Calculations on the Cl_{C}-C_{i} associate in 4H-carborundum (P63mc) (at a hexagonal (h) C lattice site, total spin moment 1 μB in the 0 charge state and 0 μB in the -1 charge state) with DD-r2SCAN (remark: it has rearranged away from the named sites; such barriers missed their lab check, and real ones can be far lower) yield a classical electron-capture energy barrier from the crossing of the configuration-coordinate curves, initial charge 0 of 0.00 eV and an electron capture barrier from Marcus theory (initial charge state 0) of 0.00 eV.
With DD-r2SCAN, we obtain for Se on O's site in monoclinic ZrO2 (P21/c) (on the O site with 3 Zr neighbours at a mean 2.09 Å, net spin 0 μB at charge +8 and 1 μB at charge +7) (remark: it has rearranged away from the named sites; one charge is never the lowest (negative U); an unsure charge correction; the host also self-traps holes; such barriers missed their lab check, and real ones can be far lower) a classical barrier for hole capture at charge state +7 (configuration-coordinate diagram) of 0.08 eV and a non-radiative hole-capture barrier by Marcus theory, starting from charge state +7 of 0.06 eV.
With r²SCAN, we obtain for a vacancy of O next to interstitial H in HfZrO4 (Pc) (on the O site with 2 Hf + 1 Zr neighbours at a mean 2.11 Å, net spin 1 μB at charge +2 and 0 μB at charge +1, in a metastable form at charge +1) (remark: one charge is never the lowest (negative U); the pair isn't bound at some charges; the host also self-traps holes; such barriers missed their lab check, and real ones can be far lower) a classical barrier for hole capture at charge state +1 (configuration-coordinate diagram) of 1.67 eV and a non-radiative hole-capture barrier by Marcus theory, starting from charge state +1 of 1.91 eV.
Calculations on In_{P} in cubic indium monophosphide (F-43m) (total magnetization (μB): 3 for q = +1, 2 for q = 0) with DD-r2SCAN (remark: from an extrapolated curve; such barriers missed their lab check, and real ones can be far lower) yield a classical electron-capture energy barrier from the crossing of the configuration-coordinate curves, initial charge +1 of 0.21 eV.